LDA predicts that a (100)-oriented orthorhombic AuAl surface (Pnma) (film thickness 12.4 Å) has a calculated bandgap of 0.0 eV. Measurements on bulk AuAl (phase not stated) find a band gap of 0 eV (metallic, no gap). r²SCAN gives a nanosheet of orthorhombic vanadium oxydifluoride (Imm2) (3L) a calculated bandgap of 1.4 eV.